formula & symmetry & system & functional & result \\
\hline
Ag2Al2S2TeSe & P1 & - & r²SCAN & V/N 24.1 Å³/atom \\
Sc4Ga3Ge & Pmm2 & Li substituting for Ga (site 1 of 3), 1 in 12 & r²SCAN & substitutional energy 2.13 eV \\
Li6AsSb & P-6m2 & (11-20) surface, 11.2 Å film & mBEEF & conduction band minimum below the vacuum level 3.19 eV \\
Co2Pt3Mn4 & C2/m & - & TM & net magnetization 1.80 μB per atom \\
Mg3Ge2 & P43212 & - & GGA-PBEsol & a 5.306 Å; lattice parameter c 13.93 Å; crystal density 3.696 g cm⁻³; mean nearest-neighbour (NN) spacing 2.705 Å; shortest interatomic distance 2.608 Å \\
VSn2S2Se4 & Cm & sheet, 1 layer & r2SCAN+D3(BJ) & work function Φ 5.80 eV \\
La3LuO6 & Pm & S substituting for O (site 1 of 6), 1 in 18 & HSE & calculated largest Eg near the Fermi energy 4.662 eV; calculated gap between the highest occupied and lowest unoccupied levels 4.662 eV \\
BaW4O12 & Im-3m & Sn substituting for W, 1 in 8 & r2SCAN+SOC & density of states within about 0.4 eV of the Fermi energy 0.090 states/eV per atom \\